## α-cristobalite SiO2(101) with 4.9 single silanols per nm², reaction Al-O-H* + InMe3 → Al-O-InMe2* + CH4 (next cycle's ligand exchange; following O-H* + AlMe3 → O-AlMe2* + CH4 and then O-AlMe2* + H2O → O-AlMe(OH)* + CH4 and then O-AlMe(OH)* + H2O → O-Al(OH)2* + CH4; the grafted Al is bonded to one O and one OH of the surface), 1.63 nm² cell
transition-state theory on RPBE//r2SCAN+rVV10 results
remark: r2SCAN+rVV10 missed its lab check on barriers; the reference surface relaxed to a lower form; the starting fragment isn't quite the equation's
log10 of the rate constant (s⁻¹) for reaction from the adsorbed state at 100 °C: 8.1
log10 of the rate constant (s⁻¹) for reaction from the adsorbed state at 200 °C: 9.1
log10 of the rate constant (s⁻¹) for reaction from the adsorbed state at 300 °C: 9.8
log10 of the rate constant (s⁻¹) for reaction from the adsorbed state at 400 °C: 10.2